Within hybrid DFT (HSE06), a neutral palladium vacancy defect (VPd) (site 2 of 3) in intermetallic Ba2Pd4InSn3 [P-4m2, #115] (30-atom supercell) is found to have a density of states within about 0.4 eV of the Fermi level of 0.498 states/eV per atom. Zn substituting for Ga (9-fold site) in YPd6Ga4 [P-6m2] (1 in 12) was studied in hybrid DFT (HSE06), where its density of states within about 0.4 eV of the Fermi level equals 0.332 states/eV per atom. A neutral phosphorus vacancy defect (VP) (site 2 of 4) in Cu4GaP10 (copper gallium phosphide) [R3m, #160] (30-atom supercell) was studied in r²SCAN+SOC, where its density of states within about 0.4 eV of the Fermi level equals 0.232 states/eV per atom. Within DFT (r2SCAN), NiLiNaKO2 [I-4m2, #119] (remark: doubtful: the average over energy may be far from the value at the Fermi level itself, and can even change the other way) is found to have a density of states within about 0.4 eV of the Fermi level of 0.448 states/eV per atom. A silicon-for-antimony substitution (SiSb) (next to 4 Sb and 6 Zr) in Zr3Sb4 (zirconium antimonide) [I4/mmm, #139] (5% Si-doped) was studied in vdW-DF2, where its density of states within about 0.4 eV of the Fermi level equals 0.623 states/eV per atom. Within DFT (LDA), a neutral Ni vacancy (6-fold site) in PtNi5Se8 [I-4m2] (28-atom cell) is found to have a density of states within about 0.4 eV of the Fermi level of 0.648 states/eV per atom. Within DFT (r2SCAN), Ga6La3Si5Ge [R3, #146] is found to have a density of states within about 0.4 eV of the Fermi level of 0.330 states/eV per atom and an energy of mixing from LaGa2Ge2 and LaGa2Si2 in the P-3m1 structure of -0.302 meV/atom. Within HISS, TaVGe (tantalum vanadium germanide) [Pnma, #62] is found to have a density of states within about 0.4 eV of the Fermi level of 0.260 states/eV per atom. As substituting for Ta in θ-TaN [P-6m2] (1 in 18) was studied in DFT (PBEsol), where its density of states within about 0.4 eV of the Fermi level equals 0.107 states/eV per atom. Within DFT (PBEsol), a neutral titanium vacancy defect (VTi) (14-fold site) in intermetallic Ti6CoGa2 [P-62m, #189] (27-atom supercell) is found to have a density of states within about 0.4 eV of the Fermi level of 1.171 states/eV per atom. Within hybrid DFT (HSE06), a gold-for-silver substitution (AuAg) (next to 8 Ag and 4 Sn) in intermetallic Ag5Sn2 [P-1, #2] (1 out of 20) is found to have a density of states within about 0.4 eV of the Fermi level of 0.265 states/eV per atom. A neutral oxygen interstitial (O_i) in Pb2FeNbO6 (lead iron niobium oxide) [Amm2, #38] (30-atom supercell) was studied in DFT (PBEsol) (remark: not the ground state), where its density of states within about 0.4 eV of the Fermi level equals 0.227 states/eV per atom and its largest spin moment on one atom equals 3.192 μB.